Formula & Symmetry & System & Method & Remark & Result & experiment \\
\hline
MgPb$_{4}$S$_{3}$Se$_{2}$ & #107 & [100]–[001] shear strain: +4.5% & r2SCAN & doubtful: the cells may differ in a second way, such as a distortion that only some of them made, so their differences needn't come from the stated change & hole effective mass (harmonic mean over directions) 0.296 m0; strain energy -0.633 meV per atom; shearing stress 0.158 GPa & - \\
alpha-quartz SiO2 & P3221 & +3.6% shear strain between [11-20] and [0001] & LDA & - & calculated band gap 5.7 eV & unstrained SiO2 (quartz, P3121): band gap = 9.0 eV (approximate) \\
PrRbSe$_{2}$ & #166 & at a pressure of 0.5 GPa & mBEEF & - & magnetic moment per atom 0.5 μB/atom & - \\
Ga$_{6}$CoCa & #123 & - & r2SCAN & - & E$_{form}$ -0.3 eV per atom & - \\